A (0001) slab of trigonal Mg2In7 intermetallic (P-31m) (7.3 Å film) was studied in WC, where its calculated bandgap equals 0.00 eV. Within BLYP, monoclinic BaIrRhGa5 intermetallic (C2/m) is found to have a calculated bandgap of 0.00 eV.